formula  symmetry  functional  result
Ge₂Mn₂TiZr  Amm2  r2SCAN+DMFT at 600 K with a fixed double counting, paramagnetic  computed paramagnetic-phase band gap from dynamical mean-field theory 0.0 eV; equal-time local moment from DMFT 2.59 μB
Br₂Cl₂Re  Cmmm  r2SCAN+rVV10  volume per atom 25.1 Å³/atom
C₂Cr₂Nb (011) surface  Cmcm  DFT (r2SCAN)  surface energy σ 2.00 J/m^2
Al₂MgSe₄  Pnma  r2SCAN+rVV10  ρ 4.19 g/cm^3; energy relative to the most stable decomposition products -16 meV per atom; cohesion energy 4.02 eV per atom